When the monoclinic In1 Mg3 Pd1 (110) surface in C2/m (8.3 Å film) is calculated with SCAN+rVV10 (remark: doubtful: it includes the strain energy of another functional's geometry), the specific surface energy is 1.0 J/m². We ran HISS on Ir substituting for Ge in rutile GeO2 in P42/mnm (1 in 16) and found that its calculated E_gap (HOMO-LUMO) is 2.903 eV, its total magnetic moment per cell is 1 Bohr magnetons and its maximum local spin moment is 0.612 Bohr magnetons. When the rhombohedral C1 Cl1 Gd2 (11-20) surface in R-3m (3.6 Å film) is calculated with r2SCAN, the net magnetization is 3.8 Bohr magnetons per atom. When TaV2Mn3 in P4/mmm is calculated with PBEsol, the incompressibility is 258 GPa. When VSe2 in P-6m2 is calculated with LDA, the electronic DOS in a window of about ±0.4 eV centered on the Fermi energy is 0.684 states/eV per atom, the spin polarisation near the Fermi level is -8.93 % and the maximum local spin moment is 0.642 Bohr magnetons. When a neutral Sn vacancy in Sr2SnO4 in Pbam (28-atom cell) is calculated with evGW@r²SCAN, the calculated E_gap (HOMO-LUMO) is 2.343 eV. We ran PBEsol on the tetragonal Ba1 Ni1 Si1 (100) surface in P4/nmm (4.0 Å film) and found that its specific surface energy is 0.9 J/m². We ran r2SCAN on a Sn-on-Si substitution (site 4 of 4) in orthorhombic Mo2 Si3 Ti3 in Amm2 (16.7% Sn) and found that its cell parameter a is 5.068 Å, its cell parameter along the b axis is 12.76 Å, its lattice parameter c is 7.552 Å, its average of the 11 shortest interatomic distances from the doping site is 2.814 Å and its relative change in volume per atom is 3.518 %. We ran PET-OMat-S (machine-learned potential) on the rhombohedral C2 Mo2 V1 (11-20) surface in R-3m (10.3 Å film) and found that its specific surface energy is 2.8 J/m². We ran AM05 on a (11-20)-oriented film of Co3 Cu1 (about 7 Å thick ({110} on the underlying cubic axes), with Pt for the outermost Cu) and found that its net magnetization is 1.3 Bohr magnetons per atom. When orthorhombic Mo1 Ni3 Ru4 in Pmm2 is calculated with PET-OMat-S (machine-learned potential), the incompressibility is 249 GPa. We ran PBEsol on a neutral missing Pt atom (13-fold site) in hexagonal B1 Pt4 Sr1 in P6/mmm (36-atom cell, from the pure elements) and found that its formation enthalpy is 1.9 eV. We ran r²SCAN+D3(BJ) on a Ba-on-Sr substitution in monoclinic Bi2 O4 Sr1 in C2/m (1 in 4) and found that its cell parameter a is 19.36 Å, its cell parameter along the b axis is 4.353 Å, its lattice parameter c is 6.078 Å, its average of the 7 shortest interatomic distances from the doping site is 2.723 Å and its relative change in volume per atom is 1.782 %. When the tetragonal Be1 Cd1 O2 (110) surface in I-42d (6.5 Å film) is calculated with r2SCAN, the E_vac − E_VBM is 6.0 eV. When a neutral Pt antisite on the Mg site in monoclinic Mg1 Pt2 Si2 in C2/m (30-atom cell, from the pure elements) is calculated with PBEsol, the formation enthalpy is 1.4 eV. When a neutral Sr vacancy in Sr2Zn4AlGe3 in P-4m2 (30-atom cell) is calculated with PBEsol, the electronic DOS in a window of about ±0.4 eV centered on the Fermi energy is 0.263 states/eV per atom. When the tetragonal Co3 Fe5 (100) surface in I4/mmm (5.9 Å film) is calculated with r2SCAN, the electron work function is 4.9 eV. We ran PBEsol on a neutral Sc antisite on the Y site in tetragonal Al1 In1 Sc1 Y1 in P4mm (32-atom cell) and found that its electronic DOS in a window of about ±0.4 eV centered on the Fermi energy is 0.619 states/eV per atom. We ran WC on the (100) surface of PtAu in Cmmm (8.3 Å film) (remark: doubtful) and found that its electronic DOS in a window of about ±0.2 eV centered on the Fermi energy is 0.987 states/eV per atom. When the (10-10) surface of Fe7Co2 in P-3m1 (6.9 Å film) is calculated with HSE03, the electronic DOS in a window of about ±0.2 eV centered on the Fermi energy is 0.248 states/eV per atom, the spin polarisation near the Fermi level is -13.46 % and the maximum local spin moment is 3.260 Bohr magnetons. We ran MS-B86bl on a neutral Hf vacancy (site 3 of 3) in Hf3S4Te2 in P3m1 (36-atom cell) (remark: doubtful: the cell, or its vacuum, may be too small for this result) and found that its electronic DOS in a window of about ±0.4 eV centered on the Fermi energy is 0.217 states/eV per atom. We ran AM05 on an Ag-on-Au substitution in NiAs-type AuSn (12.5% Ag) and found that its electronic DOS in a window of about ±0.4 eV centered on the Fermi energy is 0.374 states/eV per atom. We ran LDA on the rhombohedral Cu3 Ir1 (11-20) surface in R-3m (6.5 Å film) and found that its electronic DOS in a window of about ±0.2 eV centered on the Fermi energy is 0.825 states/eV per atom. When a 2D form of trigonal Bi2 Pb2 S5 in P-3m1 (2 layers) is calculated with HSE06, the EA is 5.1 eV.